At the RPBE level, gold diffusion along the Σ5 (210)[001] symmetric tilt grain boundary in fcc copper (remark: the same calculation in r2SCAN missed its lab check) shows a segregation energy, E_seg, with respect to the most stable bulk site in Cu (negative for attraction) of -0.47 eV.